Calculated properties

Calculations on an Ag dopant on an In site (Ag_In) in In2Zn (Fm-3m) (1 in 16) with DFT-PBEsol yield a substitution energy of 0.1 eV. Calculations on Mg2Ge2PSb2As (C2) with PBEsol+D3 yield a ΔH_f of -0.1 eV/atom. Calculations on the (100) facet of PtMgBaGe2 (I-4m2) (6.6 Å film) with SG4 yield a DOS near E_F (about ±0.2 eV) of 0.588 states/eV per atom. Calculations on a neutral P vacancy (next to 2 Os and 2 P) in alpha-OsP4 (P21/c) (30-atom cell) with r²SCAN+rVV10 yield a total magnetic moment per cell of 0.998 μ_B and a largest local spin magnetic moment μ_spin of 0.190 μ_B. Calculations on a neutral Sc vacancy (site 1 of 2) in Sc2PBi (R3m) (28-atom cell) with DFT (r2SCAN) yield a DOS near E_F (about ±0.4 eV) of 0.575 states/eV per atom. Calculations on an In dopant on a Ti site (In_Ti) in Pd3Ti2 (C2/m) (1 in 12) with optB88-vdW (remark: doubtful: it includes the strain energy of another functional's geometry) yield a substitution energy of 0.3 eV. Calculations on Sn2AuNi (Pmmn) with mTASK yield a DOS near E_F (about ±0.2 eV) of 0.377 states/eV per atom. With DFT-PBEsol, we obtain for an I dopant on a Te site (I_Te) in kotulskite (PdTe) (P63/mmc) (1 in 16) a DOS near E_F (about ±0.4 eV) of 0.511 states/eV per atom. Calculations on a sheet of ScLuS2Br2 (Pmm2) (1 layer) with HISS yield a m_e* of 1.15 m_0. Calculations on the (0001) surface of Mn3Sn (P63/mmc) (6.4 Å film) with DFT (r2SCAN) (remark: doubtful: it includes the strain energy of another functional's geometry) yield a surface energy σ of 1.2 J/m2. Calculations on the (0001) facet of Ru (R-3m) (10.7 Å film) with DFT (r2SCAN) yield a surface energy σ of 2.7 J/m2. With LAK, we obtain for a neutral vacant La site (Va_La) in antiperovskite InLa3N (40-atom cell) a DOS near E_F (about ±0.4 eV) of 0.500 states/eV per atom. Calculations on the (101) surface of Co3PdNi2 (P4/mmm) (7.3 Å film) with vdW-DF2 (remark: doubtful: it includes the strain energy of another functional's geometry) yield a surface energy σ of 1.6 J/m2. With DFT (r2SCAN), we obtain for the (100) facet of Ga3Fe7 (C2/m) (12.7 Å film) a DOS near E_F (about ±0.2 eV) of 0.530 states/eV per atom, a spin polarisation of the electronic states near the Fermi level of -38.07 % and a largest local spin magnetic moment μ_spin of 2.978 μ_B. Calculations on a Mg dopant on a Nb site (Mg_Nb) (5-fold site) in γ-Nb4N3 (I4/mmm) (25% Mg) with hybrid DFT (HSE06) yield a DOS near E_F (about ±0.4 eV) of 0.194 states/eV per atom. With rMS-RPBEl, we obtain for W2GeSi3 (P21/m) a DOS near E_F (about ±0.4 eV) of 0.143 states/eV per atom. Calculations on a sheet of Pt2Se3Te (P21/m) (2 layers) with rVV10 yield a DOS near E_F (about ±0.2 eV) of 0.293 states/eV per atom. Calculations on PtCa2As2 (C2/m) with DFT-PBEsol yield a bulk modulus K of 65 GPa. With SevenNet-l3i5 (machine-learned potential), we obtain for a Sn dopant on a Sb site (Sn_Sb) (site 3 of 3) in Al8As5Sb3 (P1) (1 in 6) a substitution energy of 0.7 eV. With hybrid DFT (HSE06), we obtain for Ir2K3O6 (R-3) (remark: doubtful) a calculated largest spacing between adjacent energy levels near the Fermi level of 0.549 eV. Calculations on a P dopant on a Se site (P_Se) (next to 3 Mg and 3 Pb) in PbMgSe2 (C2/m) (1 in 16) with SevenNet-l3i5 (machine-learned potential) yield a substitution energy of 1.5 eV. With hybrid DFT (HSE06), we obtain for CuYAs2 (I4/mmm) a DOS near E_F (about ±0.2 eV) of 0.151 states/eV per atom. Calculations on the (11-20) facet of Al3Cu3Ag (R3m) (5.5 Å film) with hybrid DFT (HSE06) (remark: doubtful: the cells may differ in a second way, such as a distortion that only some of them made, so their differences needn't come from the stated change) yield a work function of 4.2 eV. With DFT-PBEsol, we obtain for a Ni dopant on a Ge site (Ni_Ge) in rutile GeO2 (P42/mnm) (1 in 16) a substitution energy of 3.5 eV.